Simulation summary

With r²SCAN on HSE06 geometries, we obtain for the Rh_{Ge} defect in rutile germanium dioxide (charge +1, spin 1, about D2h symmetry, nucleus: Ge with 6 O at 1.85 to 1.91 Å, 2.93 Å from the atom with the most spin, mean of 2 alike) a nuclear quadrupole coupling constant C_Q of ⁷³Ge of 18.2 MHz and a local spin population from Voronoi analysis of -0.004 electrons.